trigonal Ag2InGaO4 in P-3m1, no. 164 / a photodiode's simulation (drift-diffusion, with HSE06's gap and AMSET on r2SCAN's bands) / PD bandwidth 1.24 GHz / bandwidth-efficiency product 0.62 GHz / J_sat 218.5 A/cm² / quantum efficiency at a wavelength of 355 nm 50 %